Calculated properties

PBEsol on HSE06 geometries run on model 2 of the amorphous SiO2/amorphous InGaZnO4 heterostructure, O vacancy with added N (charge -1; 2.2 Å into the amorphous InGaZnO4 from the interface; nearest its centre are N at 0.0 Å, Ga at 1.9 Å and Zn at 2.0 Å) in a stack (remark: atoms' shifts narrowly missed their lab check; one small model of the interface; includes a wider rearrangement of the stack) finished: initial-state O 1s core-electron binding energy shift (ΔCEBE) induced by the defect on one atom lying 3.0 Å from its centre, the lower in value of 2 classes at that radius = -0.51 eV, initial-state contribution to the defect-induced O 1s binding-energy shift ΔE_B of an individual atom 3.0 Å from the defect center (algebraically higher of 2 distinct shifts at that distance) = -0.14 eV, change in initial-state O 1s binding energy caused by the defect at one atom 3.1 Å from its centre = -0.33 eV, initial-state O 1s core-electron binding energy shift (ΔCEBE) induced by the defect on one atom lying 3.2 Å from its centre, the lower in value of 2 classes at that radius = -0.40 eV, initial-state contribution to the defect-induced O 1s binding-energy shift ΔE_B of an individual atom 3.2 Å from the defect center (algebraically higher of 2 distinct shifts at that distance) = -0.16 eV, change in initial-state Ga 2p binding energy caused by the defect at one atom 3.3 Å from its centre = -0.28 eV
r²SCAN run on amorphous In-Ga oxide (In:Ga = 1:2), O atom (neighbours Ga at 1.87 Å (which has 5 O), Ga at 2.06 Å (5 O), In at 2.24 Å (5 O), In at 2.51 Å (6 O)), defect-free, quenched sample 5 (remark: not checked against measurements; a learned potential made the glass) finished: initial-state O 1s core-level shift (CLS) from the mean O binding energy in the defect-free film = -0.19 eV
RPBE on r²SCAN+rVV10 geometries run on one Pd atom on free-standing monolayer 1H-MoS2 with two S vacancies, one in each face and as close as they can be, at 4% biaxial tension (remark: the same calculation in r2SCAN+rVV10 missed its lab check) finished: adsorption energy at the most stable site, relative to the isolated atom (positive = bound) = 3.36 eV, saddle-point energy for passing through, measured from the free-atom limit = -1.63 eV, ΔE_min (ref. adatom on pristine sheet) = -1.59 eV, transition-state energy for passing through the sheet, relative to an adatom on the pristine sheet = 0.14 eV
r²SCAN with half a core hole run on amorphous In-Zn-O with In:Zn = 2:1, O atom (neighbours In at 2.12 Å (which has 5 O), In at 2.13 Å (5 O), In at 2.42 Å (5 O), In at 2.49 Å (6 O); 2.44 Å from the defect) at an O vacancy (charge +2; the missing O was bonded to 4 In; nearest metals In at 2.4 Å, In at 2.4 Å, In at 2.7 Å, In at 2.9 Å and Zn at 3.6 Å) (remark: such values missed their lab check; a learned potential made the glass) finished: O K-edge onset energy relative to that of the same atom in the defect-free cell = -0.17 eV, E_centroid(with defect) − E_centroid(without defect) for the same atom's O K-edge absorption = -0.37 eV